Relaxed structures from a DFT study of the reaction O-W(NtBu)2(NMe2)* + O3 → O-W(NtBu)2(NMeCH2-OOOH)* (oxidant's insertion; following O-H* + W(NtBu)2(NMe2)2 → O-W(NtBu)2(NMe2)* + HNMe2; the grafted W is bonded to one O of the surface) on α-cristobalite SiO2(101) with 4.9 single silanols per nm²

They can include metastable forms and reference structures, such as a clean host or a free molecule. Learned potentials proposed many of the starting structures, and made any amorphous part.

A slab (C10H39N3O67Si32W), relaxed in r2SCAN+rVV10 with the first 40 atoms held:
152
Lattice="12.8567 0 0 -2.0524 12.6918 0 0 0 27.5" pbc="T T F"
H 7.08 2.814 6
H 3.353 5.987 6
H -0.375 9.16 6
H 8.755 12.333 6
H 1.73 0.184 6.474
H 10.859 3.357 6.474
H 7.132 6.53 6.474
H 3.405 9.703 6.474
O 5.86 1.102 7.332
O 2.133 4.275 7.332
O 11.262 7.448 7.332
O 7.535 10.621 7.332
Si 6.589 2.542 7.355
Si 2.862 5.715 7.355
Si -0.866 8.888 7.355
Si 8.264 12.061 7.355
Si 2.254 0.294 7.843
O 9.266 0.518 7.774
Si 11.383 3.467 7.843
O 5.539 3.691 7.774
Si 7.656 6.64 7.843
O 1.812 6.864 7.774
Si 3.929 9.813 7.843
O 10.942 10.037 7.774
O 0 2.816 7.898
O 9.129 5.989 7.898
O 5.402 9.162 7.898
O 1.675 12.335 7.898
Si 5.232 0.017 8.345
O 2.383 1.84 8.29
Si 1.505 3.19 8.345
O 11.512 5.013 8.29
Si 10.634 6.363 8.345
O 7.785 8.186 8.29
Si 6.907 9.536 8.345
O 4.058 11.358 8.29
O 7.806 2.577 8.414
O 4.078 5.75 8.414
O 0.351 8.923 8.414
O 9.48 12.096 8.414
Si 9.11 1.721 8.849
Si 5.377 4.889 8.85
Si 10.779 11.238 8.845
O 10.408 2.68 8.862
O 6.678 5.848 8.863
Si 1.651 8.066 8.859
O 2.953 9.021 8.862
O -0.775 12.192 8.866
O 1.539 3.871 9.802
O 10.663 7.008 9.822
O 6.913 10.188 9.822
O 5.206 0.603 9.855
O 8.953 1.151 10.35
O 5.199 4.264 10.329
O 10.563 10.644 10.33
O 1.466 7.52 10.37
O 0.112 2.176 11.179
Si 0.862 3.614 11.234
O 9.162 5.38 11.23
O 5.421 8.574 11.239
Si 4.589 0.415 11.338
Si 9.977 6.778 11.256
Si 6.235 9.974 11.269
O 1.725 11.709 11.428
O -0.186 4.794 11.572
O 8.977 8 11.581
O 5.258 11.208 11.618
O 3.597 1.651 11.669
Si 9.435 1.4 11.876
Si 5.669 4.532 11.855
Si 1.929 7.707 11.915
Si 11.055 10.86 11.853
O 5.801 6.114 12.117
O -0.354 10.203 12.098
O 10.909 0.799 12.153
O 9.545 2.973 12.224
O 7.133 3.918 12.153
O 3.402 7.095 12.154
O -1.649 12.432 12.199
Si 12.47 1.141 12.324
Si 4.959 7.472 12.34
O 5.776 0.45 12.435
O 2.012 3.646 12.363
Si 8.676 4.324 12.366
O 11.13 6.778 12.394
O 2.02 9.258 12.356
O 7.404 9.959 12.387
Si 1.161 10.622 12.494
Si -0.405 5.908 12.731
Si 8.728 9.11 12.734
O 8.387 0.642 12.83
Si 3.333 2.804 12.779
O 4.601 3.812 12.836
O 0.873 6.89 12.836
O 9.985 10.126 12.826
Si 5.075 12.32 12.79
O -0.08 1.817 13.782
O 8.911 5.001 13.834
O 5.23 8.039 13.831
H 0.866 1.893 14.004
O 1.235 11.212 13.986
O -0.759 5.166 14.141
H 6.149 8.176 14.096
O 2.906 2.192 14.216
H 9.825 4.97 14.153
O 8.413 8.375 14.155
H -0.358 4.303 14.292
H 8.742 7.477 14.272
O 5.021 11.671 14.262
H 4.216 11.293 14.64
H 3.471 1.586 14.764
H 6.661 1.596 14.803
H -1.276 10.707 14.775
H 10.534 12.16 14.792
H 5.44 2.872 14.953
H 3.28 8.059 15.188
C -1.634 11.54 15.372
C 6.127 2.233 15.506
H 5.372 9.63 15.661
W 1.623 11.603 15.845
N -0.541 12.34 15.848
N 4.389 0.549 15.924
H 6.857 2.878 16
H 0.265 1.292 16.158
H 10.654 11.144 16.223
C 3.09 8.063 16.259
N 2.901 10.466 16.262
H 2.018 7.956 16.435
C 5.397 1.396 16.558
C 1.085 0.763 16.653
H 3.608 7.208 16.7
C 5.107 9.528 16.71
H 4.904 12.591 16.653
H 1.918 1.429 16.856
C 3.593 9.367 16.889
O 0.234 10.018 16.863
H 3.927 2.943 16.971
H 5.614 8.648 17.114
H 5.462 10.409 17.245
C 6.407 0.551 17.332
C 4.644 2.328 17.518
H 0.698 0.384 17.608
H 7.12 1.205 17.837
O 1.057 11.798 17.849
H 5.35 2.991 18.022
O 0.274 10.656 18.019
H 3.851 12.629 18.081
H 4.111 1.747 18.273
C 3.269 9.376 18.39
H 2.213 9.179 18.565
H 3.529 10.335 18.838
H 3.85 8.593 18.881

A slab (C10H39N3O67Si32W), relaxed in r2SCAN+rVV10 with the first 40 atoms held:
152
Lattice="12.8567 0 0 -2.0524 12.6918 0 0 0 27.5" pbc="T T F"
H 7.08 2.814 6
H 3.353 5.987 6
H -0.375 9.16 6
H 8.755 12.333 6
H 1.73 0.184 6.474
H 10.859 3.357 6.474
H 7.132 6.53 6.474
H 3.405 9.703 6.474
O 5.86 1.102 7.332
O 2.133 4.275 7.332
O 11.262 7.448 7.332
O 7.535 10.621 7.332
Si 6.589 2.542 7.355
Si 2.862 5.715 7.355
Si -0.866 8.888 7.355
Si 8.264 12.061 7.355
Si 2.254 0.294 7.843
O 9.266 0.518 7.774
Si 11.383 3.467 7.843
O 5.539 3.691 7.774
Si 7.656 6.64 7.843
O 1.812 6.864 7.774
Si 3.929 9.813 7.843
O 10.942 10.037 7.774
O 0 2.816 7.898
O 9.129 5.989 7.898
O 5.402 9.162 7.898
O 1.675 12.335 7.898
Si 5.232 0.017 8.345
O 2.383 1.84 8.29
Si 1.505 3.19 8.345
O 11.512 5.013 8.29
Si 10.634 6.363 8.345
O 7.785 8.186 8.29
Si 6.907 9.536 8.345
O 4.058 11.358 8.29
O 7.806 2.577 8.414
O 4.078 5.75 8.414
O 0.351 8.923 8.414
O 9.48 12.096 8.414
Si 9.11 1.721 8.849
Si 5.377 4.889 8.85
Si 10.778 11.238 8.845
O 10.408 2.68 8.862
O 6.678 5.847 8.863
Si 1.651 8.066 8.859
O 2.953 9.022 8.862
O -0.775 12.192 8.866
O 1.538 3.871 9.803
O 10.663 7.008 9.822
O 6.913 10.188 9.821
O 5.207 0.604 9.855
O 8.953 1.151 10.35
O 5.198 4.264 10.329
O 10.561 10.645 10.331
O 1.467 7.52 10.371
O 0.112 2.174 11.179
Si 0.862 3.612 11.234
O 9.163 5.378 11.23
O 5.423 8.573 11.238
Si 4.589 0.414 11.337
Si 9.977 6.777 11.257
Si 6.235 9.974 11.269
O 1.726 11.708 11.423
O -0.186 4.793 11.573
O 8.976 7.998 11.582
O 5.258 11.206 11.618
O 3.597 1.65 11.669
Si 9.435 1.398 11.876
Si 5.669 4.531 11.855
Si 1.93 7.708 11.916
Si 11.054 10.859 11.853
O 5.801 6.113 12.116
O -0.355 10.201 12.093
O 10.909 0.797 12.153
O 9.546 2.971 12.224
O 7.133 3.917 12.151
O 3.403 7.096 12.155
O -1.649 12.431 12.202
Si 12.47 1.14 12.325
Si 4.961 7.472 12.34
O 5.775 0.447 12.436
O 2.013 3.645 12.362
Si 8.677 4.323 12.366
O 11.13 6.777 12.394
O 2.02 9.258 12.357
O 7.405 9.959 12.386
Si 1.16 10.622 12.49
Si -0.404 5.907 12.732
Si 8.728 9.109 12.734
O 8.387 0.64 12.829
Si 3.334 2.803 12.779
O 4.602 3.81 12.836
O 0.873 6.889 12.836
O 9.986 10.124 12.827
Si 5.075 12.318 12.79
O -0.082 1.818 13.782
O 8.911 4.999 13.834
O 5.234 8.039 13.83
H 0.864 1.893 14.005
O 1.23 11.218 13.981
O -0.758 5.166 14.142
H 6.154 8.175 14.095
O 2.908 2.191 14.216
H 9.824 4.968 14.153
O 8.411 8.375 14.155
H -0.357 4.304 14.294
H 8.742 7.478 14.275
O 5.02 11.669 14.263
H 4.214 11.295 14.641
H 3.473 1.584 14.764
H 6.687 1.562 14.824
H -1.299 10.727 14.775
H 10.506 12.178 14.826
H 5.466 2.843 14.93
H 3.268 8.066 15.163
C -1.646 11.555 15.384
C 6.142 2.213 15.505
H 5.365 9.632 15.66
W 1.617 11.604 15.84
N -0.544 12.354 15.844
N 4.384 0.549 15.924
H 6.865 2.864 16.001
H 0.254 1.3 16.165
C 3.074 8.061 16.233
H 10.665 11.151 16.247
N 2.893 10.464 16.256
H 2.001 7.957 16.404
C 1.095 0.787 16.641
C 5.392 1.394 16.559
H 3.587 7.2 16.669
C 5.095 9.515 16.705
H 4.881 12.573 16.687
H 1.929 1.465 16.804
O 0.223 10.009 16.841
H 3.935 2.961 16.938
C 3.579 9.358 16.876
H 5.596 8.628 17.098
H 5.452 10.387 17.256
C 6.386 0.548 17.352
C 4.638 2.344 17.5
H 0.747 0.422 17.616
O 1.042 11.783 17.843
H 7.103 1.201 17.855
H 5.345 3.004 18.006
O 0.257 10.641 18.001
H 3.817 12.643 18.106
H 4.09 1.776 18.254
C 3.249 9.356 18.376
H 2.191 9.16 18.545
H 3.508 10.311 18.833
H 3.827 8.568 18.863

A slab (C10H39N3O67Si32W), relaxed in r2SCAN+rVV10 with the first 40 atoms held:
152
Lattice="12.8567 0 0 -2.0524 12.6918 0 0 0 27.5" pbc="T T F"
H 7.08 2.814 6
H 3.353 5.987 6
H -0.375 9.16 6
H 8.755 12.333 6
H 1.73 0.184 6.474
H 10.859 3.357 6.474
H 7.132 6.53 6.474
H 3.405 9.703 6.474
O 5.86 1.102 7.332
O 2.133 4.275 7.332
O 11.262 7.448 7.332
O 7.535 10.621 7.332
Si 6.589 2.542 7.355
Si 2.862 5.715 7.355
Si -0.866 8.888 7.355
Si 8.264 12.061 7.355
Si 2.254 0.294 7.843
O 9.266 0.518 7.774
Si 11.383 3.467 7.843
O 5.539 3.691 7.774
Si 7.656 6.64 7.843
O 1.812 6.864 7.774
Si 3.929 9.813 7.843
O 10.942 10.037 7.774
O 0 2.816 7.898
O 9.129 5.989 7.898
O 5.402 9.162 7.898
O 1.675 12.335 7.898
Si 5.232 0.017 8.345
O 2.383 1.84 8.29
Si 1.505 3.19 8.345
O 11.512 5.013 8.29
Si 10.634 6.363 8.345
O 7.785 8.186 8.29
Si 6.907 9.536 8.345
O 4.058 11.358 8.29
O 7.806 2.577 8.414
O 4.078 5.75 8.414
O 0.351 8.923 8.414
O 9.48 12.096 8.414
Si 10.773 11.237 8.847
Si 9.102 1.718 8.85
O 10.408 2.671 8.865
Si 5.381 4.893 8.856
O 6.681 5.85 8.864
Si 1.65 8.069 8.861
O 2.958 9.016 8.863
O -0.775 12.187 8.867
O 5.308 0.667 9.817
O 10.657 7.016 9.813
O 6.947 10.162 9.828
O 1.497 3.78 9.855
O 8.879 1.137 10.339
O 10.516 10.654 10.33
O 5.212 4.33 10.363
O 1.46 7.554 10.384
O 1.803 11.602 11.076
Si 4.62 0.333 11.231
O 9.28 5.281 11.224
O 5.544 8.437 11.236
Si 0.893 3.547 11.339
Si 10.012 6.726 11.255
Si 6.293 9.875 11.267
O 0.073 2.151 11.373
O 3.571 1.503 11.585
O 8.948 7.892 11.609
O 5.244 11.052 11.605
O -0.069 4.783 11.725
Si 11.037 10.83 11.847
Si 9.385 1.304 11.867
Si 5.687 4.491 11.905
Si 1.922 7.758 11.927
O 10.84 0.64 12.044
O -0.335 10.209 11.969
O 7.182 3.94 12.147
O 3.4 7.155 12.157
O 9.527 2.86 12.275
Si 1.176 10.689 12.264
O -1.696 12.376 12.28
O 5.745 0.314 12.395
Si 12.356 1.054 12.427
O 2.096 3.495 12.424
Si 8.743 4.266 12.378
O 5.724 6.043 12.357
O 11.183 6.793 12.356
Si 4.957 7.459 12.395
O 2.027 9.318 12.367
O 7.45 9.909 12.397
Si 3.409 2.609 12.746
Si 5.042 12.181 12.749
O 8.325 0.533 12.817
O 4.68 3.611 12.812
Si -0.372 5.946 12.821
Si 8.757 9.025 12.75
O 10.044 10.004 12.829
O 0.894 6.96 12.881
O 1.246 11.62 13.581
O 9 4.963 13.831
O 5.175 8.204 13.838
O 12.386 1.587 13.946
H 9.924 4.963 14.134
O 3.225 1.802 14.162
H 6.085 8.202 14.168
O 8.425 8.313 14.18
H 4.808 10.5 14.181
O 4.853 11.464 14.196
H 0.251 2.13 14.306
O -0.805 5.353 14.254
H 8.744 7.409 14.295
H 6.473 1.835 14.704
H -0.209 4.696 14.717
H 3.033 2.484 14.926
H 2.672 8.627 14.896
H -0.953 10.922 15.032
H 5.462 3.156 15.316
O 0.786 3.584 15.313
H 0.934 8.592 15.252
W 1.439 12.369 15.34
H 10.628 12.085 15.404
C 6.219 2.422 15.588
C 1.931 8.522 15.688
O 1.822 4.295 15.79
C -1.306 11.634 15.781
H 7.114 2.947 15.925
O 2.961 3.595 15.903
N -0.326 12.69 16.016
H 2.04 7.534 16.14
N 1.93 10.864 16.147
N 4.601 0.756 16.268
H 5.06 12.595 16.292
H 4.29 9.728 16.482
C 5.715 1.516 16.726
H -1.523 11.088 16.707
H 0.33 1.355 16.764
C 2.139 9.601 16.766
C 1.301 0.935 17.041
C 6.82 0.525 17.136
H 2.014 1.75 17.133
C 3.582 9.542 17.289
H 7.683 1.095 17.483
H 0.121 9.407 17.535
H 4.49 3.054 17.642
H 3.772 8.55 17.702
C 5.279 2.36 17.93
C 1.143 9.414 17.916
H 4.419 12.58 17.949
H 1.199 0.421 18.006
H 3.737 10.286 18.071
H 6.134 2.929 18.3
H 1.331 8.463 18.417
H 1.242 10.221 18.643
H 4.915 1.716 18.732

A slab (C10H39N3O67Si32W), relaxed in r2SCAN+rVV10 with the first 40 atoms held:
152
Lattice="12.8567 0 0 -2.0524 12.6918 0 0 0 27.5" pbc="T T F"
H 7.08 2.814 6
H 3.353 5.987 6
H -0.375 9.16 6
H 8.755 12.333 6
H 1.73 0.184 6.474
H 10.859 3.357 6.474
H 7.132 6.53 6.474
H 3.405 9.703 6.474
O 5.86 1.102 7.332
O 2.133 4.275 7.332
O 11.262 7.448 7.332
O 7.535 10.621 7.332
Si 6.589 2.542 7.355
Si 2.862 5.715 7.355
Si -0.866 8.888 7.355
Si 8.264 12.061 7.355
Si 2.254 0.294 7.843
O 9.266 0.518 7.774
Si 11.383 3.467 7.843
O 5.539 3.691 7.774
Si 7.656 6.64 7.843
O 1.812 6.864 7.774
Si 3.929 9.813 7.843
O 10.942 10.037 7.774
O 0 2.816 7.898
O 9.129 5.989 7.898
O 5.402 9.162 7.898
O 1.675 12.335 7.898
Si 5.232 0.017 8.345
O 2.383 1.84 8.29
Si 1.505 3.19 8.345
O 11.512 5.013 8.29
Si 10.634 6.363 8.345
O 7.785 8.186 8.29
Si 6.907 9.536 8.345
O 4.058 11.358 8.29
O 7.806 2.577 8.414
O 4.078 5.75 8.414
O 0.351 8.923 8.414
O 9.48 12.096 8.414
Si 10.773 11.237 8.843
Si 9.107 1.718 8.853
O 10.408 2.675 8.864
Si 5.379 4.892 8.856
O 6.681 5.848 8.864
Si 1.651 8.067 8.853
O 2.954 9.02 8.864
O -0.775 12.187 8.867
O 5.257 0.656 9.832
O 1.5 3.823 9.83
O 10.672 7.004 9.822
O 6.952 10.17 9.824
O 10.508 10.64 10.318
O 8.928 1.139 10.351
O 5.202 4.33 10.363
O 1.467 7.508 10.358
O 9.262 5.284 11.216
O 5.527 8.462 11.217
O 1.764 11.655 11.184
Si 4.617 0.372 11.288
O 0.121 2.135 11.297
Si 0.882 3.567 11.297
Si 10.016 6.717 11.26
Si 6.295 9.889 11.263
O 8.966 7.896 11.605
O 5.26 11.075 11.605
O 3.609 1.565 11.694
O -0.128 4.766 11.686
Si 11.054 10.804 11.826
Si 9.42 1.319 11.885
Si 5.698 4.514 11.896
Si 1.949 7.712 11.89
O -0.331 10.15 11.928
O 10.89 0.693 12.113
O 7.179 3.917 12.122
O 3.423 7.099 12.12
O -1.651 12.357 12.236
O 9.542 2.879 12.286
O 5.793 6.074 12.31
O 2.063 9.274 12.3
Si 1.173 10.621 12.28
O 5.778 0.33 12.412
Si 12.438 1.055 12.385
O 2.081 3.589 12.376
Si 8.73 4.268 12.368
O 11.165 6.752 12.391
Si 4.97 7.458 12.368
O 7.456 9.903 12.391
Si 8.766 9.026 12.746
O 8.363 0.537 12.824
Si 3.385 2.733 12.798
Si -0.36 5.925 12.801
O 0.903 6.936 12.842
O 10.05 10.012 12.824
Si 5.07 12.191 12.766
O 4.68 3.702 12.851
O 1.221 11.381 13.698
O 8.958 4.978 13.822
O 5.164 8.193 13.816
O -0.232 1.644 13.887
H 0.672 1.849 14.164
H 9.86 4.924 14.171
H 6.065 8.192 14.168
O 8.449 8.313 14.178
H 4.814 10.508 14.201
O 4.926 11.467 14.211
O 2.986 2.148 14.254
O -0.724 5.319 14.256
H 8.74 7.399 14.274
H 3.556 1.547 14.782
H -0.044 4.867 14.786
O 2.513 5.287 14.904
H 6.559 1.213 15.139
H -1.387 10.301 15.418
H 10.291 11.62 15.384
H 5.496 2.592 15.476
H 1.006 7.654 15.493
W 1.12 11.633 15.578
H 3.397 8.391 15.693
C 6.104 1.806 15.931
O 2.315 4.519 15.889
O 1.112 4.065 16.041
C -1.739 11.184 15.955
N 4.2 0.298 16.078
N -0.675 12.165 16.111
H 0.037 1.073 16.296
N 1.475 10.12 16.394
H 6.902 2.284 16.502
C 0.866 7.803 16.564
H 1.72 1.448 16.723
H -0.176 8.07 16.748
H 4.557 11.928 16.709
C 0.945 0.688 16.772
C 5.261 0.916 16.85
C 3.259 8.537 16.765
H 10.739 10.864 16.934
H 1.074 6.861 17.079
C 1.805 8.905 17.079
H 3.932 9.328 17.101
H 3.527 7.608 17.274
H 3.948 2.528 17.478
C 4.083 12.528 17.486
H 0.714 0.486 17.826
C 4.592 1.772 17.932
H 6.913 0.295 18.1
H 3.477 11.876 18.118
H 5.352 2.281 18.529
H 3.986 1.149 18.592
C 1.614 9.109 18.585
H 0.583 9.395 18.801
H 2.275 9.896 18.951
H 1.84 8.186 19.122

A slab (C10H39N3O67Si32W), relaxed in r2SCAN+rVV10 with the first 40 atoms held:
152
Lattice="12.8567 0 0 -2.0524 12.6918 0 0 0 27.5" pbc="T T F"
H 7.08 2.814 6
H 3.353 5.987 6
H -0.375 9.16 6
H 8.755 12.333 6
H 1.73 0.184 6.474
H 10.859 3.357 6.474
H 7.132 6.53 6.474
H 3.405 9.703 6.474
O 5.86 1.102 7.332
O 2.133 4.275 7.332
O 11.262 7.448 7.332
O 7.535 10.621 7.332
Si 6.589 2.542 7.355
Si 2.862 5.715 7.355
Si -0.866 8.888 7.355
Si 8.264 12.061 7.355
Si 2.254 0.294 7.843
O 9.266 0.518 7.774
Si 11.383 3.467 7.843
O 5.539 3.691 7.774
Si 7.656 6.64 7.843
O 1.812 6.864 7.774
Si 3.929 9.813 7.843
O 10.942 10.037 7.774
O 0 2.816 7.898
O 9.129 5.989 7.898
O 5.402 9.162 7.898
O 1.675 12.335 7.898
Si 5.232 0.017 8.345
O 2.383 1.84 8.29
Si 1.505 3.19 8.345
O 11.512 5.013 8.29
Si 10.634 6.363 8.345
O 7.785 8.186 8.29
Si 6.907 9.536 8.345
O 4.058 11.358 8.29
O 7.806 2.577 8.414
O 4.078 5.75 8.414
O 0.351 8.923 8.414
O 9.48 12.096 8.414
Si 10.775 11.241 8.838
Si 9.107 1.718 8.853
O 10.406 2.677 8.863
Si 5.377 4.891 8.856
O 6.68 5.846 8.864
Si 1.652 8.065 8.855
O 2.954 9.021 8.864
O -0.773 12.187 8.868
O 5.25 0.646 9.835
O 1.535 3.848 9.814
O 10.64 6.989 9.835
O 6.955 10.177 9.821
O 8.942 1.121 10.344
O 10.523 10.662 10.323
O 5.18 4.317 10.355
O 1.47 7.5 10.359
O 0.125 2.135 11.2
O 5.563 8.46 11.228
Si 4.639 0.373 11.305
Si 0.888 3.566 11.258
O 9.246 5.323 11.312
Si 10.018 6.743 11.302
Si 6.315 9.896 11.268
O 1.814 11.639 11.252
O -0.149 4.747 11.628
O 5.273 11.074 11.62
O 3.612 1.555 11.697
O 9.003 7.945 11.671
Si -1.755 10.858 11.811
Si 9.439 1.322 11.874
Si 5.689 4.486 11.885
Si 1.97 7.674 11.892
O -0.301 10.176 11.935
O 10.921 0.716 12.11
O 7.159 3.856 12.077
O 3.457 7.085 12.095
O 9.553 2.886 12.247
O -1.606 12.407 12.224
Si 12.467 1.098 12.34
O 5.818 6.047 12.289
O 2.065 9.229 12.323
Si 1.212 10.597 12.335
O 5.819 0.367 12.408
O 2.059 3.576 12.366
Si 8.692 4.244 12.396
O 11.213 6.783 12.395
Si 5.006 7.436 12.359
O 7.486 9.932 12.384
O 8.403 0.53 12.824
Si 3.365 2.72 12.801
Si -0.346 5.888 12.766
O 0.95 6.85 12.836
Si 8.805 9.099 12.791
O 10.125 10.056 12.837
Si 5.093 12.204 12.772
O 4.65 3.706 12.85
O -0.143 1.779 13.801
O 5.2 8.15 13.817
O 1.244 11.297 13.778
O 8.81 4.838 13.899
H -1.32 9.268 13.949
H 0.784 1.811 14.087
O 2.944 2.121 14.243
H 9.696 5.007 14.238
O -0.687 5.188 14.195
H 6.067 8.056 14.231
H 4.883 10.525 14.211
O 4.923 11.489 14.217
H -0.378 4.284 14.321
O 8.532 8.491 14.263
O -0.771 9.005 14.715
H 3.489 1.483 14.772
H 9.275 8.437 14.88
H 2.948 7.992 15.039
H 6.641 1.232 15.141
H 5.489 2.582 15.175
O 11.091 8.782 15.717
W 1.351 11.478 15.673
C 6.085 1.906 15.791
H 1.412 7.616 15.836
H 0.003 0.194 15.998
N 4.229 0.335 16.007
C 2.48 7.769 15.997
H 1.544 1.038 16.215
H 4.668 9.471 16.211
O 10.672 10.046 16.265
H 6.803 2.509 16.352
H 2.917 6.845 16.385
N 2.078 10.096 16.444
N -0.41 11.65 16.513
C 0.921 0.229 16.59
C 5.205 1.106 16.758
H 4.579 12.19 16.941
C 2.718 8.921 16.98
H 3.789 2.723 17.069
C -1.134 10.569 17.109
C 4.216 9.173 17.157
H -0.474 9.744 17.365
H 4.707 8.26 17.499
C 6.081 0.176 17.594
H 0.659 0.451 17.631
C 4.424 2.065 17.666
H 4.394 9.962 17.888
H -1.675 10.924 17.995
H 6.796 0.756 18.183
H 5.114 2.682 18.246
H 1.032 8.335 18.221
C 2.085 8.596 18.338
H 3.413 12.274 18.274
H 3.792 1.503 18.356
H 2.596 7.744 18.79
H 2.165 9.45 19.013

A slab (C10H39N3O67Si32W), relaxed in r2SCAN+rVV10 with the first 40 atoms held:
152
Lattice="12.8567 0 0 -2.0524 12.6918 0 0 0 27.5" pbc="T T F"
H 7.08 2.814 6
H 3.353 5.987 6
H -0.375 9.16 6
H 8.755 12.333 6
H 1.73 0.184 6.474
H 10.859 3.357 6.474
H 7.132 6.53 6.474
H 3.405 9.703 6.474
O 5.86 1.102 7.332
O 2.133 4.275 7.332
O 11.262 7.448 7.332
O 7.535 10.621 7.332
Si 6.589 2.542 7.355
Si 2.862 5.715 7.355
Si -0.866 8.888 7.355
Si 8.264 12.061 7.355
Si 2.254 0.294 7.843
O 9.266 0.518 7.774
Si 11.383 3.467 7.843
O 5.539 3.691 7.774
Si 7.656 6.64 7.843
O 1.812 6.864 7.774
Si 3.929 9.813 7.843
O 10.942 10.037 7.774
O 0 2.816 7.898
O 9.129 5.989 7.898
O 5.402 9.162 7.898
O 1.675 12.335 7.898
Si 5.232 0.017 8.345
O 2.383 1.84 8.29
Si 1.505 3.19 8.345
O 11.512 5.013 8.29
Si 10.634 6.363 8.345
O 7.785 8.186 8.29
Si 6.907 9.536 8.345
O 4.058 11.358 8.29
O 7.806 2.577 8.414
O 4.078 5.75 8.414
O 0.351 8.923 8.414
O 9.48 12.096 8.414
Si 1.653 8.066 8.847
Si 10.776 11.239 8.841
Si 9.108 1.718 8.852
O 10.406 2.68 8.864
Si 5.375 4.889 8.856
O 6.68 5.843 8.866
O 2.954 9.022 8.865
O -0.775 12.19 8.865
O 5.262 0.667 9.826
O 1.507 3.851 9.817
O 10.64 6.988 9.836
O 6.946 10.169 9.828
O 8.956 1.119 10.344
O 1.483 7.478 10.342
O 10.539 10.64 10.317
O 5.166 4.309 10.351
O 0.15 2.134 11.249
O 5.597 8.437 11.249
O 1.828 11.632 11.185
Si 4.649 0.364 11.29
Si 0.906 3.562 11.281
O 9.246 5.324 11.313
Si 10.015 6.746 11.302
Si 6.326 9.885 11.286
O 5.273 11.052 11.65
O 3.612 1.531 11.709
O -0.13 4.733 11.705
O 9.016 7.946 11.691
Si -1.73 10.824 11.808
Si 9.468 1.307 11.87
Si 5.702 4.457 11.873
Si 2.021 7.677 11.855
O -0.269 10.146 11.897
O 7.178 3.823 12.018
O 10.945 0.693 12.104
O 3.488 7.053 12.071
O 9.585 2.874 12.247
O -1.56 12.383 12.188
O 5.844 6.012 12.291
O 2.13 9.235 12.256
Si 1.241 10.583 12.269
O 5.826 0.349 12.395
Si 12.497 1.056 12.355
O 2.108 3.6 12.354
Si 8.7 4.219 12.37
O 11.221 6.778 12.386
Si 5.034 7.404 12.367
O 7.493 9.93 12.402
O 8.421 0.529 12.82
Si 3.381 2.705 12.803
Si -0.312 5.944 12.753
O 0.989 6.888 12.821
Si 8.825 9.112 12.806
O 10.112 10.093 12.828
Si 5.109 12.207 12.78
O 4.689 3.662 12.857
O 1.33 11.293 13.704
O -0.131 1.667 13.845
O 5.186 8.087 13.839
O 8.807 4.81 13.881
H 0.798 1.761 14.113
O 2.911 2.132 14.242
H 6.076 8.121 14.214
O -0.655 5.408 14.27
O 8.537 8.523 14.285
H 4.596 10.679 14.322
O 4.986 11.557 14.26
H 9.609 4.594 14.363
H 0.008 4.88 14.723
H 3.381 1.448 14.781
H 9.275 8.128 14.777
H 11.26 6.726 15.135
H 2.993 7.914 15.08
H 6.385 1.132 15.309
O -0.984 9.403 15.266
H 5.29 2.529 15.368
H 10.326 10.748 15.508
W 1.186 11.397 15.599
O 10.81 7.39 15.703
H 1.386 7.528 15.727
C 5.843 1.808 15.971
C 2.43 7.699 15.989
C -1.613 10.444 16.029
N 3.957 0.264 16.081
H 12.66 0.302 16.058
O -0.933 8.22 16.067
N -0.704 11.562 16.101
H 2.842 6.79 16.435
H 4.577 9.387 16.397
N 1.975 10.037 16.36
H 6.569 2.359 16.571
C 0.678 0.039 16.661
H 1.363 0.883 16.674
C 4.91 1.01 16.889
C 2.551 8.868 16.975
H 10.995 10.033 17.014
H 4.271 12.089 17.115
H 3.491 2.631 17.153
C 4.026 9.116 17.299
H 4.472 8.208 17.711
H -1.708 12.534 17.688
C 5.734 0.058 17.751
C 4.1 1.967 17.771
H 0.726 8.378 18.038
H 4.135 9.919 18.028
C 1.777 8.565 18.262
H 6.414 0.623 18.393
H 3.442 1.408 18.439
H 4.772 2.58 18.375
H 3.03 12.139 18.379
H 2.193 7.683 18.753
H 1.843 9.41 18.95
